Simulation summary

r2SCAN+DMFT at 600 K with a fixed double counting gives orthorhombic MnFe14Ge in Cmmm a sensitivity of the electrical resistivity to a factor-of-ten decrease in the assumed scattering rate of 7 %, a DMFT power factor in the paramagnetic state at 600 K of 0.0 μW/(cm K²) and a paramagnetic DMFT electronic thermal conductivity at 600 K of 15.4 W/(m·K).